β-Si3N4(0001) with 6.0 F per nm² alongside 6.0 NH per nm², recoil ejection of SiF from the surface, kick 50° from the outward normal at a random open azimuth to the group SiF as a whole, which has 3 Si-N bonds to the surface and whose Si lies 1.28 Å below the highest atom, 1.50 nm² cell at 0 K, one trajectory after a recoil of 27.73 eV by r2SCAN molecular dynamics => force pulling the SiF back (at 89.52 fs) 0.05 eV/Å